DFT results

Q: What does WC give for Ag substituting for Cu in fluorite-type Al2Cu (Fm-3m, no. 225) (1 out of 8)?
A: The D(E) averaged from about 0.4 eV below to about 0.4 eV above EF is 0.273 states/eV per atom.

Task: estimate the DFT (PBEsol) result for Hf2CO (R-3m, no. 166).
Answer: D(E) averaged from about 0.4 eV below to about 0.4 eV above EF 0.272 states/eV per atom

Task: estimate the rev-vdW-DF2 result for nickel monoaluminide (R-3m, no. 166) ((0001) biaxial strain ε = +1.6% (a {111} plane of the underlying cubic structure)).
Answer: D(E) averaged from about 0.4 eV below to about 0.4 eV above EF 0.502 states/eV per atom

Task: estimate the DFT (PBE) result for a neutral N vacancy in HfNbCN (P3m1) (36-atom cell).
Answer: D(E) averaged from about 0.4 eV below to about 0.4 eV above EF 0.235 states/eV per atom

Task: estimate the DFT-LDA result for TiPtSe4 (P-3m1).
Answer: D(E) averaged from about 0.4 eV below to about 0.4 eV above EF 0.315 states/eV per atom

Q: What does DFT (PBE) give for Pb substituting for Sn (site 6 of 6) in AuCu2Sn3 (Cm) (5.56% Pb)?
A: The D(E) averaged from about 0.4 eV below to about 0.4 eV above EF is 0.381 states/eV per atom.

Task: estimate the DFT (PBE) result for a neutral O interstitial in Cu (Fm-3m) (27-atom cell).
Answer: D(E) averaged from about 0.4 eV below to about 0.4 eV above EF 0.284 states/eV per atom

Q: What does WC give for PtBi2 (P31m)?
A: The D(E) averaged from about 0.4 eV below to about 0.4 eV above EF is 0.412 states/eV per atom.